am-Al<sub>2</sub>O<sub>3</sub> with a surface OH concentration of 7.2 per nm², surface O atom (bonded to H and 2 Al; donating an H bond to O; 2.5 Å below the adsorbate-free surface's top heavy atom) beside intact adsorbed SiH2, coverage = 0.90/nm2
functional: r2SCAN+rVV10
remark: one small patch, and a learned potential made the glass; the surface is metastable, as it has a lower form; at best metastable, as a reacted form is lower; a bond of the surface opens
internuclear distance of the oxygen-hydrogen bond: 1.00 Å
minimum bond distance r<sub>min</sub>(O–Al): 1.79 Å
largest bond length d(O–Al): 1.80 Å
d(H···O) of the donated H-bond: 1.71 Å

OH-terminated α-cristobalite SiO<sub>2</sub>(101) bearing 4.9 single Si–OH groups per square nanometer, O atom (in C3H8ClOSi; bonded to H and Si; accepting an H bond from O, donating an H bond to O) of the adsorbed product of the step O-Si(nPr)Cl2* + H2O → O-Si(nPr)Cl(OH)* + HCl (earlier: Si(nPr)Cl3 binds at O-H and loses Cl as HCl), coverage = 0.61/nm2
functional: r2SCAN+rVV10
remark: the product may have lower forms
internuclear distance of the oxygen-hydrogen bond: 0.97 Å
internuclear distance of the oxygen-silicon bond: 1.64 Å
H···A distance as acceptor A in O–H···A: 1.87 Å
d(H···O) of the donated H-bond: 1.95 Å
vertical offset Δz from the highest non-H atom of the pre-adsorption surface: 1.3 Å